monoclinic Mg2AgAu3Cu10 (Cm) was studied in r²SCAN, where its mean distance from the Cu site to its 12 nearest neighbours equals 2.714 Å.